PBE0-D3(BJ)//ωB97X-D3(BJ) predicts that the precursor complex for gas-phase conversion of HfCl₄ and Si(NH₂)(OSiH₃)₃ into Hf(NH₂)Cl₃ and SiCl(OSiH₃)₃ (singlet; second reactant: a molecular model of an amino group on oxide; surface modeled: silicon oxynitride) (remark: not checked against measurements) has an enthalpy at 298 K relative to the separated reactants of -117.3 kJ/mol. RPBE//r2SCAN+rVV10 predicts that the reaction O-H* + AlMe3 → O-AlMe2* + CH4 (first ligand exchange) on anatase TiO₂(001) with a terminal hydroxyl coverage of 4.7 OH/nm² (cell cross-section 1.28 nm² parallel to the surface) (remark: r2SCAN+rVV10 missed its lab check on barriers; other bonds change too) has a reverse barrier (from the adsorbed products) of 1.39 eV. r²SCAN predicts that a Zn atom (bonded to 4 O; to 3 O without the defect; 2.86 Å from the defect) at interstitial H (charge +1; as a hydroxyl; nearest metals In at 2.7 Å, In at 2.8 Å, Zn at 2.9 Å, In at 3.2 Å and In at 3.6 Å) in low-density amorphous InGaZnO₄ (4.75 g/cm³) (remark: such values missed their lab check; a learned potential made the glass; includes a lasting rearrangement of the glass) has a quadrupole coupling C_Q of ⁶⁷Zn of 39.6 MHz and a field-gradient asymmetry η of 0.66. GGA-PBEsol predicts that polar orthorhombic (Pca21) Hf0.5Zr0.5O2 with Gd on 6.25% of the cation sites and compensating vacancies on 1.56% of the O sites ((111) film at -1% biaxial strain, one quasi-random Hf15Zr15Gd2O63 cell, single domain, axis 1 the long one and 3 along the polarization as counted from fluorite) (remark: not checked against measurements) has a piezoelectric constant e33 of -1.50 C/m², a piezoelectric constant e31 of -1.04 C/m², a piezoelectric constant e32 of -1.52 C/m², a piezoelectric constant e15 of -0.14 C/m² and a piezoelectric constant e24 of 0.73 C/m². r2SCAN+rVV10 predicts that the band of the antisymmetric deformation of CH3 bonded to O (mixed with the umbrella of CH3 bonded to O; 16 modes per cell) on (101) surface of α-cristobalite SiO₂ with 4.9 OCH₃ groups per nm² (cell covering 1.6 square nanometres) (remark: such values missed their lab check in r2SCAN+rVV10) has a harmonic wavenumber (intensity-weighted mean) of 1489 cm-1 and a harmonic wavenumber with D in place of H of 1072 cm-1. transition-state theory on rev-vdW-DF2//r2SCAN+rVV10 (no better than guessing on published processes) predicts that the initial uptake of MoCl5 after the inhibitor p-toluidine (100 Pa; a full layer wherever it stays) on clean Mo(110) vs. amorphous SiO₂ with 4.1 OH/nm² (10 Pa precursor partial pressure) (remark: this method missed its lab check on sticking probabilities; first steps on ideal surfaces, not a film's selectivity; one patch of a glass that a learned potential made; the limits are for a further step that takes 1 s or no time; the slab has a lower form; this approach missed its lab check on selectivity; uptake on Mo(110) may be too high; uptake on SiO2 may be too low) has a lower limit of log10 of the uptake rate on Mo(110) over that on SiO2 (550 °C) of 1.3 and a upper limit of log10 of the uptake rate on Mo(110) over that on SiO2 (550 °C) of 2.8. LAK ΔSCF on r2SCAN geometries gives an In atom (neighbours O at 2.03, 2.17, 2.17, 2.22, 2.24 and 2.39 Å; nearest metal Zn at 2.89 Å) in a-In–Ga–Zn–O with cation ratio In:Ga:Zn = 2:1:3 (defect-free, melt-quenched sample 2) (remark: not checked against measurements; a learned potential made the glass) a core-level In 3d binding-energy shift (relative to its element's mean in the defect-free film) of 0.27 eV. r2SCAN + Boltzmann transport with a constant mean free path predicts that BaSb2 (space group P21/m) (r2SCAN structure, axes b < a < c) (remark: this method missed its lab check; without dispersion, so weakly bound layers or chains may lie too far apart; its Fermi surface is small, so slight doping could change this greatly) has an ordinary weak-field Hall coefficient at 295 K (negative if electron-like) (averaged over directions) of -194 ×10⁻¹⁰ m³/C. r2SCAN+rVV10 predicts that perovskite-phase BaTiO₃ (R3m film in (110) orientation, strained 0% along both in-plane directions, a ≤ b in the pseudocubic basis) (remark: this method missed its lab check; the cell is polar, so this may be a frozen ferroelectric's response; r2SCAN+rVV10 missed a lab check of how strain shifts anatase's soft mode) has a soft-mode frequency along a of 175 cm-1, a soft-mode frequency along b of 175 cm-1, a soft-mode frequency along c of 176 cm-1, a soft-mode share of the ionic permittivity along a of 0.14, a soft-mode share of the ionic permittivity along b of 0.14 and a soft-mode share of the ionic permittivity along c of 0.21. PBEsol on r2SCAN+rVV10 geometries gives a free-standing (001) slab of polar orthorhombic (Pca21) HfO₂ with 6 cation layers (polar c axis, 1×2 supercell, 2 OH⁻ adsorbed on the positive surface and as many H⁺ on the negative, 2 La substituting for Hf and 1 O vacancy, all per 52 Å² cell, dopants in the central layers) (remark: not checked against measurements; the doped film is only metastable) a solution energy (taking up hexagonal La2O3 and giving off monoclinic HfO2) of 0.06 eV per La. HSE gives antimony substituting for niobium (SbNb) in B-niobium pentoxide (space group C2/c, No. 15) (chemical potentials referenced to the elemental phases) (remark: a hybrid suits this metal reservoir poorly; not checked against measurements) a formation energy with Fermi level in mid gap of 5.12 eV, a most stable charge with Fermi level in mid gap of 0.00 e and a formation energy with Fermi level at valence band top (charge 0) of 5.12 eV. harmonic transition-state theory on r2SCAN+rVV10//rev-vdW-DF2 predicts that CH₂C(O)CHC(CH₂)O* → CH₂C(O)CHC(CH)O* + H* on Ru(0001) (remark: the same calculation in rev-vdW-DF2 missed its lab check on barriers) has a log10 of the forward rate constant in s⁻¹ (200 °C) of 4.4, a log10 of the forward rate constant in s⁻¹ (300 °C) of 6.0, a log10 of the forward rate constant in s⁻¹ (400 °C) of 7.1 and a log10 of the backward rate constant in s⁻¹ (300 °C, per site at unit coverages) of 8.1. optB86b-vdW on r2SCAN geometries gives Al on Zr's site in ZrB2 (space group P6/mmm) (remark: not checked against measurements; may not be converged with the cell's size) a solution energy (against bulk Al and bulk Zr) of 3.54 eV. RPBE//rev-vdW-DF2 predicts that the reaction cyclo[CH(SiH2)CHCHCHCH]* → cyclo[CH(SiH)CHCHCHCH]* + H* on Si-terminated C49-TiSi2(021) (axes a < c < b) (remark: the saddle has no imaginary mode on a rigid slab; the surface itself rearranges; the barrier may be too low, as DFT didn't follow the whole path) has an activation barrier from the adsorbed reactant of 0.57 eV. ωB97M-V//PBE0-D3(BJ) predicts that the gas-phase reaction Al(CH3CH(CH2)CH3)2I → Al(CH3CH(CH2)CH3)(CH3)I + CH3CHCH2 (remark: this method missed its lab check on main-group barriers) has an activation enthalpy at 298 K (one step) of 147.7 kJ/mol. HSE predicts that a threefold-coordinated Si atom with one dangling bond and three N neighbours, near the interface between Si₃N₄ and the polar faces of Al₀.₂₅Ga₀.₇₅N (5.1 Å into amorphous Si₃N₄ from interface 2 (N face, (0001̄), of Al₀.₂₅Ga₀.₇₅N)) (remark: one site in one model; this method missed its lab check) has a transition level above valence band of Al0.25Ga0.75N (+1/0) of 1.84 eV, a transition level below conduction band of Al0.25Ga0.75N (+1/0) of 1.88 eV, a transition level above valence band of amorphous Si3N4 (+1/0) of 1.15 eV and a transition level below conduction band of amorphous Si3N4 (+1/0) of 3.29 eV.